First-principles data

ScRhAu2 (P4/mmm), +1.5% uniaxial strain along [110] | HSE | density of states within about 0.2 eV of the Fermi level: 0.117 states/eV per atom | energy relative to the unstrained cell: 1.092 meV/atom | uniaxial stress, positive in tension: 1.317 GPa
CoSnO2 (P63/mmc) | LDA+SOC | density of states within about 0.2 eV of the Fermi level: 0.267 states/eV per atom
In3SbP3As (Amm2), on the lattice of In3GaP3As | HSE | density of states within about 0.2 eV of the Fermi level: 0.254 states/eV per atom
Ta7Pt (I4/mmm), -1.5% uniaxial strain along [100], other dimensions held | OFR2 | density of states within about 0.2 eV of the Fermi level: 0.691 states/eV per atom
Ga3B2P3Sb2 (R3m), +1% biaxial strain in the (0001) plane, other dimensions held | r²SCAN | density of states within about 0.2 eV of the Fermi level: 0.096 states/eV per atom | energy relative to the unstrained cell: 2.277 meV/atom | mean in-plane stress, positive in tension: 1.865 GPa
Zr2PtPdAl2 (P-6m2) | r²SCAN | density of states within about 0.2 eV of the Fermi level: 0.565 states/eV per atom | shear modulus (Hill average): 48.68 GPa | Young's modulus (Hill average): 131.1 GPa | elastic constant C11: 266.0 GPa | elastic constant C12: 116.6 GPa | elastic constant C13: 111.7 GPa
AgCuAl (P-6m2) | DFT-LDA | density of states within about 0.2 eV of the Fermi level: 0.202 states/eV per atom | mean Fermi velocity: 11.34 10⁵ m/s
WMoSn (I4/mmm), at 4.5 GPa | LDA (VWN) | density of states within about 0.2 eV of the Fermi level: 0.344 states/eV per atom